NiAgSb2 (P-3m1) by DFT (r2SCAN) => calculated band gap with spin-orbit coupling 0.00 eV
Sr3Mn2VO9 (P2/c) by r²SCAN+U => gap slope with pressure -24.1 meV/GPa, calculated gap slope with log volume 3.69 eV, calculated least direct gap slope with log volume 3.50 eV, log moment slope with log volume 0.44, hydrostatic bulk modulus 153 GPa